crystal	system	theory	remark	maximum stable defect charge q [e]
rhombohedral perovskite LaAlO₃	(V_{Al}–F_{O}) defect complex	HSE06	the host may rearrange around F_O–v_Al(+2); a level of F_O–v_Al may be missing; shallow levels aren't counted	2